DFT results

We ran r2SCAN on orthorhombic TaNaO3 [Pnma, no. 62] and found that its modulus of rigidity (G) is 103 GPa and its Young's modulus is 247 GPa.
We ran r2SCAN on Ta3B8 [P6/mmm, no. 191] and found that its modulus of rigidity (G) is 238 GPa and its Young's modulus is 554 GPa.
We ran r2SCAN+rVV10 on ReTeS [F-43m, no. 216] and found that its modulus of rigidity (G) is 51 GPa and its Young's modulus is 128 GPa.
When HfTe3 [P2_1/m, no. 11] is calculated with r2SCAN+rVV10, the modulus of rigidity (G) is 20 GPa and the Young's modulus is 50 GPa.
When Al7Ir8Mg [R-3m, no. 166] is calculated with r2SCAN, the modulus of rigidity (G) is 142 GPa and the Young's modulus is 355 GPa.
We ran r2SCAN on Zr2YN3 [I4/mmm, no. 139] and found that its modulus of rigidity (G) is 159 GPa and its Young's modulus is 386 GPa.
When AuIr9Zr10Ge2Sb8 [Cm, no. 8] is calculated with r2SCAN+rVV10, the modulus of rigidity (G) is 74 GPa and the Young's modulus is 193 GPa.
When Ta2Sn2O7 [Fd-3m, no. 227] is calculated with r2SCAN, the modulus of rigidity (G) is 92 GPa and the Young's modulus is 234 GPa.
When Co8As [I4/mmm] is calculated with r2SCAN, the modulus of rigidity (G) is 71 GPa and the Young's modulus is 186 GPa.
We ran r2SCAN on Hf3ScN4 [Cmmm, no. 65] and found that its modulus of rigidity (G) is 181 GPa and its Young's modulus is 442 GPa.
We ran PBEsol on Y3CaTe4 [Pm-3m, no. 221] and found that its modulus of rigidity (G) is 29 GPa and its Young's modulus is 76 GPa.
When Au2SbAsTe2 [P21] is calculated with r2SCAN+rVV10, the modulus of rigidity (G) is 18 GPa and the Young's modulus is 47 GPa.
When Al3In2Sb5 [C2, no. 5] is calculated with r2SCAN+rVV10, the modulus of rigidity (G) is 28 GPa and the Young's modulus is 72 GPa.
We ran r2SCAN on cubic diamond (C) and found that its modulus of rigidity (G) is 548 GPa and its Young's modulus is 1171 GPa. Measurements on it find a shear modulus of 534 GPa (diamond, natural diamond) and a Young's modulus of 1100 GPa (diamond, approximate value).
We ran PBEsol on NbMgB4 [P6/mmm, no. 191] and found that its modulus of rigidity (G) is 174 GPa and its Young's modulus is 407 GPa.
When Tc6MoC [R-3, no. 148] is calculated with r2SCAN, the modulus of rigidity (G) is 124 GPa and the Young's modulus is 328 GPa.
We ran r2SCAN on Be7Pd4Si [P-3m1, no. 164] and found that its modulus of rigidity (G) is 76 GPa and its Young's modulus is 200 GPa.
We ran r2SCAN on ZrTc4Ge3 [Im-3m] and found that its modulus of rigidity (G) is 89 GPa and its Young's modulus is 235 GPa.
We ran r2SCAN+rVV10 on DyHS [P63/mmc] and found that its modulus of rigidity (G) is 80 GPa and its Young's modulus is 190 GPa.
When HfMg4N4 [P-3m1, no. 164] is calculated with r2SCAN, the modulus of rigidity (G) is 51 GPa and the Young's modulus is 135 GPa.
We ran r2SCAN+rVV10 on Hf2O3Se [P2_1, no. 4] and found that its modulus of rigidity (G) is 58 GPa and its Young's modulus is 154 GPa.
We ran r2SCAN on AlCo2B2 [Cmmm, no. 65] and found that its modulus of rigidity (G) is 118 GPa and its Young's modulus is 303 GPa.
When MoCoTe4 [P3m1, no. 156] is calculated with r2SCAN+rVV10, the modulus of rigidity (G) is 26 GPa and the Young's modulus is 67 GPa.
When Ru2BaH6 [Fd-3m, no. 227] is calculated with r2SCAN, the modulus of rigidity (G) is 51.9 GPa and the Young's modulus is 133 GPa.
When NbBaF7 [P2_1/m, no. 11] is calculated with r2SCAN+rVV10, the modulus of rigidity (G) is 22 GPa and the Young's modulus is 57 GPa.
When In11S16 [C2/m, no. 12] is calculated with PBEsol, the modulus of rigidity (G) is 23 GPa and the Young's modulus is 60 GPa.
When CuRu4V2Ge [P4/mmm, no. 123] is calculated with r2SCAN, the modulus of rigidity (G) is 115 GPa and the Young's modulus is 301 GPa.
We ran r2SCAN on B1 CaTe and found that its modulus of rigidity (G) is 26 GPa and its Young's modulus is 65 GPa.
When Ag3GaAl4 [R-3m] is calculated with r2SCAN, the modulus of rigidity (G) is 26 GPa and the Young's modulus is 71 GPa.
When GaCuGe2N4 [I-4, no. 82] is calculated with r2SCAN+rVV10, the modulus of rigidity (G) is 99 GPa and the Young's modulus is 256 GPa.
We ran r2SCAN+rVV10 on Cd4SiAs4 [P-42_1c, no. 114] and found that its modulus of rigidity (G) is 19 GPa and its Young's modulus is 53 GPa.
We ran r2SCAN on FePrOS2 [Pbcm, no. 57] and found that its modulus of rigidity (G) is 22 GPa and its Young's modulus is 61 GPa.